r²SCAN predicts that Zn₃Ir₂Ni (Cmmm) has an unscreened intraband plasma energy of 5.80 eV, a minimum Drude plasma frequency over polarization directions of 5.37 eV, a first (lowest) plasmon energy of 16.50 eV, a quasi-static Q_LSPR (−ε1/ε2) at 633 nm of 0.11, a total solar absorptance of an opaque surface of 38 % and a luminous transmittance of a 10 nm thick film of 26 %. r²SCAN gives Mg6GaAl (P4/mmm) a V/N of 20.4 Å3/atom. r2SCAN+rVV10 gives La5Te4S (I4/mmm) an elastic stiffness constant C11 of 94.4 GPa, an elastic stiffness constant C12 of 65.7 GPa, an elastic stiffness constant C13 of 27.6 GPa, an elastic stiffness constant C33 of 133 GPa, an elastic stiffness constant C44 of 15.2 GPa and an elastic stiffness constant C66 of 73.7 GPa. r²SCAN predicts that V₂YGdO₈ (I4̄m2) has an opposite-spin valence band edge below the VBM of 0.01 eV and an opposite-spin conduction band edge above the CBM of 0.06 eV. r2SCAN+rVV10 gives PdK₂ICl₃ (Amm2) an electron occupation of the 3p subshell per potassium atom of 6.0, an occupied K 3p band centre relative to the VBM of -12.84 eV, an electron occupation of the 4d subshell per palladium atom of 8.9, an occupied Pd 4d band centre relative to the VBM of -2.07 eV, an electron occupation of the 5p subshell per iodine atom of 5.3 and an occupied I 5p band centre relative to the VBM of -1.64 eV. r²SCAN gives LaSc3Ag4 (P4/mmm) a spectral width of the indefinite-permittivity range of 0.00 eV and an average interband ε₂ between 800 and 2500 nm of 30. HSE gives Ba₁₁P₁₀ (I4/mmm) a theoretical band gap of 0.07 eV. r²SCAN predicts that Zn₂Rh₄ZrMg (P4/mmm) has an Im ε_inter at ħω = 3 eV of 15 and an Im ε_inter at ħω = 5 eV of 8.3. r²SCAN gives Ni₆Y₂B (R3̄m) a plasma energy of 2.92 eV, an rms electron group velocity at EF of 3.48 ×10⁵ m/s, a ρλ of 21.5 ×10⁻¹⁶ Ω m², a smallest principal plasma frequency of 2.67 eV, a largest principal plasma frequency of 3.37 eV and a best-axis ρλ of 17.0 ×10⁻¹⁶ Ω m². r²SCAN predicts that ScHf3N (Pmn21) has a λ at the reflectance dip of 560 nm and a reflectance at the dip minimum of 48 %. r²SCAN predicts that Sr3Au4Al2 (C2/m) has a D(EF) of 0.57 per eV per atom. r2SCAN+rVV10 gives Sr6N2Te3 (I4/mmm) a me* of 0.90 m_e. r²SCAN predicts that BaIrO4 (P-1) has an average volume of barium atoms by Bader partitioning of 24.8 Å3, an average volume of iridium atoms by Bader partitioning of 11.2 Å3 and an average volume of oxygen atoms by Bader partitioning of 15.0 Å3. r²SCAN predicts that ScMnMgS₄ (C2/c) has an average on-site plus induced spin moment μs per Mn of 4 μB. r2SCAN+rVV10 predicts that SnBaP (P4/nmm) has an unscreened intraband plasma energy of 3.77 eV, a minimum Drude plasma frequency over polarization directions of 1.87 eV, a first (lowest) plasmon energy of 1.12 eV, an optical transparency window width ΔE above the plasmon of 0.00 eV, a total solar absorptance of an opaque surface of 58 % and a luminous transmittance of a 10 nm thick film of 48 %. r2SCAN+rVV10 gives GaAgGe₂Se₆ (Cc) a slope of Eg versus pressure of -25.4 meV/GPa, a theoretical band-gap deformation potential dE_g/d ln V of 0.72 eV, a theoretical derivative of the smallest direct gap with respect to ln V of 0.71 eV and a B of 28.3 GPa.